{"compound": "rhombohedral Sb", "space_group": "R-3m", "system": "+1.5% biaxial strain in the (11-20) plane", "method": "GGA-PBE", "remark": "doubtful", "strain-induced change in total energy [meV/atom]": 2.699}
{"compound": "orthorhombic ordered Ta1.5Nb1.5Sn", "space_group": "No. 25", "system": "ε_[100] = -1%, uniaxial", "method": "PET-OMat-S (machine-learned potential)", "strain-induced change in total energy [meV/atom]": 0.851, "applied uniaxial stress (σ > 0 for tension) [GPa]": -1.473}
{"compound": "TiO2", "space_group": "Fd-3m", "system": "+1.2% biaxial strain in the (001) plane", "method": "Buckingham (force field)", "strain-induced change in total energy [meV/atom]": 0.639, "⟨σ_∥⟩ (tension positive) [GPa]": 0.338}
{"compound": "orthorhombic HfTe5", "space_group": "No. 63", "system": "ε_biax = -2% in the (010) plane", "method": "SevenNet-0+D3(BJ) (machine-learned potential)", "strain-induced change in total energy [meV/atom]": 6.025, "⟨σ_∥⟩ (tension positive) [GPa]": -1.604}
{"compound": "cubic LiMn2S4", "space_group": "No. 227", "system": "ε_[110] = -1.5%, uniaxial", "method": "SevenNet-0 (machine-learned potential)", "strain-induced change in total energy [meV/atom]": 0.603, "applied uniaxial stress (σ > 0 for tension) [GPa]": -0.747}
{"compound": "orthorhombic Sb2Se3", "space_group": "No. 62", "system": "ε_biax = +2% in the (100) plane", "method": "PET-OMAD-S+D3(BJ) (machine-learned potential)", "strain-induced change in total energy [meV/atom]": 5.434, "⟨σ_∥⟩ (tension positive) [GPa]": 1.704}
{"compound": "HfTiSi2", "space_group": "P21/m", "system": "+1.6% biaxial strain in the (001) plane, other dimensions held", "method": "GGA-PBEsol", "remark": "doubtful", "strain-induced change in total energy [meV/atom]": 8.839}
{"compound": "Ni4SiGe3", "space_group": "Pmn21", "system": "+3% uniaxial strain along [001]", "method": "LDA", "remark": "doubtful", "strain-induced change in total energy [meV/atom]": 4.812}
{"compound": "orthorhombic ordered Zr0.75Ti0.25O2", "space_group": "No. 21", "system": "ε_biax = -2.25% in the (100) plane", "method": "GGA-PBE", "remark": "doubtful: it includes the strain energy of another functional's geometry", "strain-induced change in total energy [meV/atom]": 12.68}
{"compound": "trigonal WSSe", "space_group": "No. 164", "system": "ε_[1-100] = +1.2%, uniaxial", "method": "PBE+D3(BJ)", "strain-induced change in total energy [meV/atom]": 1.659, "applied uniaxial stress (σ > 0 for tension) [GPa]": 2.516}
{"compound": "pyrochlore Cd2Os2O7", "system": "ε_[111] = -2%, uniaxial", "method": "PET-OMAD-S (machine-learned potential)", "strain-induced change in total energy [meV/atom]": 3.740, "applied uniaxial stress (σ > 0 for tension) [GPa]": -4.927}
{"compound": "tetragonal LaCu2Si2", "space_group": "No. 139", "system": "uniaxial ε_[110] = +4.5%, ε_⊥ = 0", "method": "PET-OMAD-S (machine-learned potential)", "strain-induced change in total energy [meV/atom]": 16.63, "applied uniaxial stress (σ > 0 for tension) [GPa]": 6.797}
{"compound": "rhombohedral Ag2Cu2Al", "space_group": "No. 160", "system": "ε_biax = +0.8% in the (0001) plane", "method": "EAM (force field)", "strain-induced change in total energy [meV/atom]": 1.067, "⟨σ_∥⟩ (tension positive) [GPa]": 1.391}
{"compound": "HfCoGe2Si2", "space_group": "R3m", "system": "-1% biaxial strain in the (11-20) plane", "method": "PET-MAD-S 1.6 (machine-learned potential)", "strain-induced change in total energy [meV/atom]": 2.748, "⟨σ_∥⟩ (tension positive) [GPa]": -2.665}
{"compound": "VS2", "system": "freestanding sheet, ε_biax = -1.2% in plane", "method": "GGA-PBEsol", "strain-induced change in total energy [meV/atom]": 3.297, "mean in-plane 2D stress (positive = tensile) [N/m]": -1.453}
{"compound": "tetragonal LiAg3Cl2Br2", "space_group": "No. 99", "system": "ε_[100] = -1%, uniaxial", "method": "GGA-PBE", "strain-induced change in total energy [meV/atom]": 0.187, "applied uniaxial stress (σ > 0 for tension) [GPa]": -0.250}
{"compound": "tetragonal GaN5O14", "space_group": "No. 82", "system": "ε_biax = +3% in the (001) plane", "method": "rev-vdW-DF2", "strain-induced change in total energy [meV/atom]": 0.851, "⟨σ_∥⟩ (tension positive) [GPa]": 0.722}
{"compound": "trigonal Ga2AlN3", "space_group": "No. 156", "system": "ε_[11-20] = +2.4%, uniaxial", "method": "PET-MAD-S 1.6+D3(BJ) (machine-learned potential)", "strain-induced change in total energy [meV/atom]": 5.809, "applied uniaxial stress (σ > 0 for tension) [GPa]": 7.049}
{"compound": "monoclinic ordered Ge1.5Si1.5N4", "space_group": "No. 6", "system": "ε_biax = +1.6% in the (010) plane", "method": "GGA-PBEsol", "strain-induced change in total energy [meV/atom]": 8.295, "⟨σ_∥⟩ (tension positive) [GPa]": 7.358}
{"compound": "rhombohedral ordered In0.5Ga0.5Se", "space_group": "No. 160", "system": "ε_biax = -0.8% in the (0001) plane", "method": "PBE+D3(BJ)", "strain-induced change in total energy [meV/atom]": 1.048, "⟨σ_∥⟩ (tension positive) [GPa]": -0.739}
{"compound": "BaSrSi4", "space_group": "I-4m2", "system": "+1.5% biaxial strain in the (001) plane", "method": "PET-OMAD-S (machine-learned potential)", "strain-induced change in total energy [meV/atom]": 2.985, "⟨σ_∥⟩ (tension positive) [GPa]": 1.286}
{"compound": "orthorhombic InGa2P2As", "space_group": "No. 44", "system": "ε_[100] = +2.4%, uniaxial", "method": "GGA-PBEsol", "strain-induced change in total energy [meV/atom]": 4.112, "applied uniaxial stress (σ > 0 for tension) [GPa]": 2.465}
{"compound": "CuPt-ordered GaP0.5As0.5", "system": "uniaxial ε_[11-20] = +2%, ε_⊥ = 0", "method": "GFN1-xTB (tight binding)", "strain-induced change in total energy [meV/atom]": 3.170, "applied uniaxial stress (σ > 0 for tension) [GPa]": 2.142}
{"compound": "rhombohedral In2GaAlO6", "space_group": "No. 146", "system": "ε_biax = +0.8% in the (0001) plane", "method": "MACE-MPA-0 (machine-learned potential)", "strain-induced change in total energy [meV/atom]": 1.655, "⟨σ_∥⟩ (tension positive) [GPa]": 2.935}